First-principles data

* K2As2SnS6 (space group P-3, trigonal), uniaxially strained by +1.5% along [11-20]: DFT-PBEsol strain energy 0.873 meV atom⁻¹, uniaxial normal stress (compression negative) 0.811 GPa